First-principles data

crystal, symmetry, case, method, remark, CBM depth below vacuum [eV]
In2S3, "Cm, No. 8", "two-dimensional structure, number of layers: 1", TPSS, doubtful, 4.92